DFT results

| Crystal | System | Theory | Remark | ΔEf (vs. Al(s), CH₄(g), H₂O(g), NH₃(g), H₂(g)) [eV] |
|---|---|---|---|---|
| Al(N(CH3)2)(acac) adsorbed on Al/Cu-terminated η2-CuAl(001) (axes b < c < a) | acac: acetylacetonate | optB88-vdW//rev-vdW-DF2 | the same calculation in rev-vdW-DF2 missed its lab check | 2.23 |